r²SCAN with independent particles and HSE06's gap, at long wavelengths run on Li11CuZr4Nb4Te8O48 in P1, gap: HSE06, wavelength: 589, thickness: 500 finished: static refractive index in the independent-particle approximation = 2.04, long-wavelength birefringence in the independent-particle approximation = 0.031
revTPSS run on Cu4CoIn3Te8 in P-4 (remark: the magnetic order is undecided) finished: largest atomic magnetic moment = 1.93 μ_B, saturation magnetic polarisation J_s = 0.05 T, abs(P(E_F)) = 79 %, energy gain of the FM state over the most stable alternative spin configuration = 4 meV per magnetic atom
r²SCAN+rVV10 run on Mn3In2Cl8 in P63/mmc finished: average volume per atom = 26.7 A^3/atom
r2SCAN meta-GGA run on TaSbO4 in P-1 finished: ρ_calc = 7.33 g/cm^3, E_hull (compound itself excluded from the hull) = 46 meV per atom, energy of cohesion = 6.02 eV per atom; vs lab value: TaSbO4 (stibiotantalite, Pna21): density 7.583 g/cm³ (synthetic, calculated from X-ray cell)
r²SCAN+rVV10 run on hafnium dichloride in P63/mmc finished: ρ_calc = 6.66 g/cm^3, E_hull (compound itself excluded from the hull) = 13 meV per atom, energy of cohesion = 4.98 eV per atom
r2SCAN meta-GGA run on Pd2Cu8AgAu13 in P4mm finished: ρ_calc = 15.33 g/cm^3, E_hull (compound itself excluded from the hull) = 4 meV per atom, energy of cohesion = 3.69 eV per atom, total DOS at the Fermi energy = 0.25 per eV per atom
r2SCAN meta-GGA run on C14 FeBe2(0001) in P63/mmc finished: E_ad (intact N2, r2SCAN) = -0.78 eV
r2SCAN meta-GGA run on Co3Ni2Ir in Amm2 finished: elastic shear modulus = 94 GPa, Young's modulus (Y) = 250 GPa
HSE06 hybrid DFT run on Ag2ZnSiSe4 in I-4 finished: theoretical energy gap = 1.98 eV
HSEsol run on K24Bi7BrCl48 in P-1 finished: enthalpy of formation = -1.65 eV per atom
r2SCAN meta-GGA run on Hf2Zr4Pb2SnC4 in P-6m2 finished: elastic shear modulus = 80 GPa, Young's modulus (Y) = 196 GPa
r2SCAN meta-GGA run on Ca2BN2H in P4/nmm finished: ρ_calc = 2.53 g/cm^3, E_hull (compound itself excluded from the hull) = 98 meV per atom, energy of cohesion = 4.82 eV per atom; vs lab value: Ca2BN2H (orthorhombic, Pnma): density 2.365 g/cm³ (calculated from X-ray cell)
r²SCAN+D4 run on Fr5SbTe4 in Cm finished: ρ_calc = 4.24 g/cm^3
r2SCAN meta-GGA run on KC3H in Imma finished: magnetic moment per atom = 0.00 Bohr magnetons per atom
r2SCAN meta-GGA run on La3AsTe3 in P213 finished: bulk modulus B = 55 GPa
HSE06+D3 run on ZnAu2O4 in I41/amd finished: theoretical energy gap = 2.59 eV